DFT results

[harmonic transition-state theory on r2SCAN+rVV10//rev-vdW-DF2] bond scission of adsorbed RuH(PF3)4 that gives Ru(PF3)4* and H* on ruthenium (0001) (remark: the same calculation in rev-vdW-DF2 missed its lab check on barriers): base-10 logarithm of the per-site reverse rate constant in s⁻¹ at 300 °C and unit coverages = 9.3